First-principles data

compound & symmetry & theory & energy of Mn²⁺'s emission from r2SCAN+U [eV] \\
\hline
Ca2MgTeO6 & P-1 & r²SCAN+U, scaled to measurement & 2.16 \\